Calculated properties

| compound | case | functional | remark | result |
|---|---|---|---|---|
| amorphous SiO2 with 4.1 F/nm² | ligand transfer F* + HI → I* + HF, which hands I to a top Si atom (originally bonded to 3 O and 1 F), in-plane supercell area: 1.45 nm2 | ωB97M-V//r²SCAN+rVV10 with a CCSD(T) cluster correction | not checked against measurements; one patch of a glass that a learned potential made; the surface is metastable, as it has a lower form | adsorption energy before reaction (negative if bound) -0.31 eV; energy of reaction between the separated reactants and the separated products 0.84 eV; ΔE_rxn (separated reactants → adsorbed products, before desorption) 0.68 eV; desorption energy of the volatile product 0.16 eV |
| otherwise Cl-passivated Si(001)-(2 × 1) surface | reaction Si3H8(g) → Si3H7* + H* (dissociative adsorption) at the two atoms of one dimer (bare Si and bare Si), computational cell spanning 2.36 nm^2 | HSE06-D3(BJ)//r²SCAN+rVV10 with a ωB97M-V cluster correction | not checked against measurements | reactant adsorption energy (negative if bound) -0.83 eV; reaction energy relative to the separated reactants -2.58 eV |